Formula & Space group & Case & Theory & N(E) within ~0.4 eV of E_F [states/eV per atom] \\
\hline
Ca5Ir3O12 & P-62m & Cd substituting for Ca (6-fold site), 1 in 10 & PBEsol & 0.576 \\